Q: What does DFT-r2SCAN give for FeCoO2 (R-3m) (remark: doubtful: it includes the strain energy of another functional's geometry)?
A: The ΔE relative to the P3m1 configuration is -9.923 meV/atom.

Q: What does rev-vdW-DF2 give for ordered WS0.5Se1.5 (P-3m1) (P-3m1 ordering, 20% unlike pairs)?
A: The ΔE relative to the P3m1 configuration is 1.028 meV/atom.

Q: What does PBE+D3(BJ) give for S2Se4Sn3 (P-3m1) (P-3m1 ordering, 33% unlike pairs)?
A: The ΔE relative to the P3m1 configuration is 0.331 meV/atom.

Task: estimate the MACE-MPA-0 (machine-learned potential) result for ordered ZrS0.5Se1.5 (P-3m1) (P-3m1 ordering, 12% unlike pairs) (remark: doubtful: it includes the strain energy of another functional's geometry).
Answer: ΔE relative to the P3m1 configuration 9.775 meV/atom

Q: What does RPBE give for MoP3TaW (P-6m2) (P-6m2 ordering, 14% unlike pairs) (remark: doubtful: it includes the strain energy of another functional's geometry)?
A: The ΔE relative to the P3m1 configuration is -1.001 meV/atom.

Task: estimate the GFN1-xTB (tight binding) result for ordered MoS0.5Se1.5 (P-3m1) (P-3m1 ordering, 20% unlike pairs) (remark: doubtful: it relaxed to a cell whose proportions differ from the given one's by over 8%).
Answer: ΔE relative to the P3m1 configuration 1.737 meV/atom

Task: estimate the MACE-MPA-0 (machine-learned potential) result for HfO6TaZr (P-3m1) (P-3m1 ordering, 0% unlike pairs).
Answer: ΔE relative to the P3m1 configuration 0.636 meV/atom

Q: What does DFT (LDA) give for Ga5Al3N8 (Cm) (Cm order with 50% unlike pairs) (remark: doubtful: it includes the strain energy of another functional's geometry)?
A: The ΔE relative to the P3m1 configuration is -2.107 meV/atom.

Q: What does PBEsol+D3(BJ) give for ordered SnS0.5Se1.5 (P-3m1) (P-3m1 ordering, 12% unlike pairs) (remark: doubtful: it relaxed to a cell whose proportions differ from the given one's by over 8%)?
A: The ΔE relative to the P3m1 configuration is -0.274 meV/atom.

Task: estimate the r2SCAN+rVV10 result for ordered AlTe0.25Se0.5S0.25 (P3) (remark: doubtful: it includes the strain energy of another functional's geometry).
Answer: ΔE relative to the P3m1 configuration -30.36 meV/atom

Task: estimate the PBE+D3 result for AlBP2 (P1) (P1 order).
Answer: ΔE relative to the P3m1 configuration -43.46 meV/atom

Q: What does DFT-r2SCAN give for ordered ZnSe0.5Te0.5 (P1) (remark: doubtful: it includes the strain energy of another functional's geometry)?
A: The ΔE relative to the P3m1 configuration is -5.156 meV/atom.